| Crystal | Symmetry | Functional | Atomic volume [Å^3/atom] |
|---|---|---|---|
| LuFe3 | R-3m | r²SCAN | 15.0 |